Ti4C2ON [P2/m] by r2SCAN -> volume 9.9 Å³/atom
SnCrNaF6 [P-31c] by r2SCAN+U -> volume 14.4 Å³/atom